Calculated properties

transition-state theory on rev-vdW-DF2//r²SCAN+rVV10 run on a-Si₃N₄ with 4.3 NH₂/nm² and 4.3 NH/nm², reaction N-H* + Ru(EtCp)2 → N-Ru(EtCp)* + EtCpH (Ru(EtCp)2 = bis(ethylcyclopentadienyl)ruthenium) at a full inhibitor layer of butyltrihydroxysilane (bound by Si(nBu)(OH)3 + NH2* → SiC4H11O3* + NH3; 3.4 per nm²), surface cell area 1.16 nm², p = 10 Pa (remark: not checked against measurements; from a constrained structure, not a true saddle; its edge-sharing tetrahedra may be unusually reactive; one patch of a glass that a learned potential made; the final products' energy is unknown; the slab has a lower form; with estimated vibrations) finished: log10(r_net / s⁻¹) per site at 150 °C, competing reactions neglected = -69.2, log10(r_net / s⁻¹) per site at 250 °C, competing reactions neglected = -56.3, log10(r_net / s⁻¹) per site at 350 °C, competing reactions neglected = -47.4
transition-state theory on HSE06-D3(BJ)//r²SCAN+rVV10 run on amorphous Al₂O₃ film surface with an areal OH density of 7.2/nm², reaction O-H* + MoO2Cl2 → O-MoO2Cl* + HCl at a full inhibitor layer of butyltrihydroxysilane (bound by Si(nBu)(OH)3 + OH* → SiC4H11O3* + H2O; 3.6 per nm²), surface cell area 1.11 nm², p = 10 Pa (remark: not checked against measurements; from a constrained structure, not a true saddle; one patch of a glass that a learned potential made; the separated products may be too high; the slab has a lower form; with estimated vibrations) finished: log10(r_net / s⁻¹) per site at 250 °C, competing reactions neglected = -3.1, log10(r_net / s⁻¹) per site at 400 °C, competing reactions neglected = -2.5, log10(r_net / s⁻¹) per site at 550 °C, competing reactions neglected = -2.0
transition-state theory on ωB97M-V//r²SCAN+rVV10 run on amorphous HfO₂ film surface with an areal OH density of 6.7/nm², reaction Hf(NMe2)4 → HfC8H24N4(H)* (in which the surface's O-H bond parts, with what it took from the surface in brackets; Hf(NMe2)4 = tetrakis(dimethylamido)hafnium) at a full inhibitor layer of chlorotrimethylsilane (bound by SiMe3Cl + H* → SiC3H9* + HCl; 2.5 per nm²), surface cell area 1.19 nm², p = 10 Pa (remark: not checked against measurements; a product has no bond to the surface, and might desorb; one patch of a glass that a learned potential made; the product can fall back, so it assumes a further step that takes 1 s; with estimated vibrations) finished: log10(r_net / s⁻¹) per site at 150 °C, competing reactions neglected = -12.0, log10(r_net / s⁻¹) per site at 250 °C, competing reactions neglected = -13.7, log10(r_net / s⁻¹) per site at 350 °C, competing reactions neglected = -14.8
transition-state theory on HSE06-D3(BJ)//r²SCAN+rVV10 run on amorphous SiO₂ film surface with an areal OH density of 4.1/nm², reaction O-H* + Hf(NMe2)4 → O-Hf(NMe2)3* + HNMe2 (Hf(NMe2)4 = tetrakis(dimethylamido)hafnium) at a full inhibitor layer of butyltrihydroxysilane (bound by Si(nBu)(OH)3 + H* → SiC4H11O2* + H2O; 2.8 per nm²), less one molecule per cell,, surface cell area 1.45 nm², p = 10 Pa (remark: not checked against measurements; from a constrained structure, not a true saddle; one patch of a glass that a learned potential made; the slab has a lower form; with estimated vibrations) finished: log10(r_net / s⁻¹) per site at 150 °C, competing reactions neglected = 4.1, log10(r_net / s⁻¹) per site at 250 °C, competing reactions neglected = 4.1, log10(r_net / s⁻¹) per site at 350 °C, competing reactions neglected = 4.0
transition-state theory on rev-vdW-DF2//r²SCAN+rVV10 run on clean W(110) surface, reaction [C4H11O3Si]H* + HfCl4 → [C4H11O3Si]HfCl3* + HCl at a full inhibitor layer of butyltrihydroxysilane (bound by Si(nBu)(OH)3 → SiC4H11O3* + ½ H2; 5.4 per nm²), surface cell area 1.48 nm², p = 10 Pa (remark: not checked against measurements; a product has no bond to the surface, and might desorb; from a constrained structure, not a true saddle; the separated products may be too high; with estimated vibrations) finished: log10(r_net / s⁻¹) per site at 150 °C, competing reactions neglected = -19.9, log10(r_net / s⁻¹) per site at 250 °C, competing reactions neglected = -16.4, log10(r_net / s⁻¹) per site at 350 °C, competing reactions neglected = -13.9
transition-state theory on rev-vdW-DF2//r²SCAN+rVV10 run on clean Ru(0001) surface, reaction HfCl4 → HfCl3* + Cl* at a full inhibitor layer of diethyl sulfide (bound by Et2S → C2H5S* + C2H5*; 2.5 per nm²), surface cell area 1.57 nm², p = 10 Pa (remark: not checked against measurements; the inhibitors move aside, over an unknown barrier; the product can fall back, so it assumes a further step that takes 1 s; with estimated vibrations) finished: log10(r_net / s⁻¹) per site at 150 °C, competing reactions neglected = -8.4, log10(r_net / s⁻¹) per site at 250 °C, competing reactions neglected = -7.4, log10(r_net / s⁻¹) per site at 350 °C, competing reactions neglected = -8.2
transition-state theory on optB88-vdW//r²SCAN+rVV10 run on bare Cu(111), reaction Mo(cht)(CO)3 → Mo(cht)(CO)2* + CO* (Mo(cht)(CO)3 = tricarbonyl(cycloheptatriene)molybdenum), 0.88 nm² cell, gas at 10 Pa (remark: r2SCAN+rVV10 missed its lab check on sticking probabilities; a higher saddle may lie on the way; the adsorbed molecule has a nearly broken bond; the product can fall back, so it assumes a further step that takes 1 s) finished: log10(r_net / s⁻¹) per site at 150 °C, competing reactions neglected = 2.1, log10(r_net / s⁻¹) per site at 250 °C, competing reactions neglected = -1.0, log10(r_net / s⁻¹) per site at 350 °C, competing reactions neglected = -3.1, log10(r_net / s⁻¹) per site at 450 °C, competing reactions neglected = -4.6
transition-state theory on ωB97M-V//r²SCAN+rVV10 run on amorphous WO3 with 4.1 OH per nm² (a model of tungsten's native oxide), reaction Hf(OiPr)4 → Hf(OiPr)3* + OiPr* (Hf(OiPr)4 = tetraisopropoxohafnium), 1.46 nm² cell, gas at 10 Pa (remark: r2SCAN+rVV10 missed its lab check on sticking probabilities; one patch of a glass that a learned potential made; the product can fall back, so it assumes a further step that takes 1 s; with estimated vibrations) finished: log10(r_net / s⁻¹) per site at 150 °C, competing reactions neglected = -11.5, log10(r_net / s⁻¹) per site at 250 °C, competing reactions neglected = -9.3, log10(r_net / s⁻¹) per site at 350 °C, competing reactions neglected = -8.3, log10(r_net / s⁻¹) per site at 450 °C, competing reactions neglected = -9.6